Calculated properties

| Compound | Space group | Theory | Result |
|---|---|---|---|
| MnInTeO6 | Pc | r2SCAN+U and HSE06 | largest shear thickness coupling k2 4.6 %; largest clamped film e31f 1.15 C/m²; largest harvesting figure 10.8 GPa |
| Sr5(BO3)3F | Pnma | DFT (r2SCAN) | static dielectric constant 9.9 |